First-principles data

ordered W0.5Mo0.5PBr (P-6m2), pressurized to 1 GPa | optB88-vdW | calculated bandgap energy 0.00 eV
polar orthorhombic HfO2 (Pca21), ε_biax = +3% in the (001) plane | SCAN | calculated bandgap energy 4.89 eV [measured: unstrained HfO2 (phase not stated): band gap 5.8 eV (approximate value)]